formula & case & theory & mean bond length from In to the ligand's sulfuryl O [Å] & average In–O$_{w}$ bond distance [Å] & no. of H-bonds donated to outer H₂O & count of accepted hydrogen bonds from outer-sphere water \\
\hline
aqueous [In(HSO4)(H2O)5]²⁺ & octahedral, singlet, ligand bound by 1 sulfuryl O, protonated at sulfuryl O; ligand, in any protonation state: sulfate & B3LYP-D4/C-PCM with 12 explicit outer waters & 2.204 & 2.191 & 10 & 2 \\